Calculated properties

DFT (r2SCAN) gives interstitial O in a stack of monoclinic HfO2(010) between TiN(001) electrodes with 7.5 more O per nm² (in the electrode's outer plane at interface 1, 9.4×10¹³ per cm²) (remark: one site in one model; the defect moves or rebonds away from this site; includes a wider rearrangement of the stack; not checked against measurements) a formation energy at the metal gate Fermi level, chemical potential from O2 molecules of -2.31 eV.